Simulation summary

Compound, Space group, System, Functional, Density of states within about 0.2 eV of the Fermi energy [states/eV per atom]
Ti3C2O, C2/m, "(010) surface, 13.6 Å film", HISS, 0.266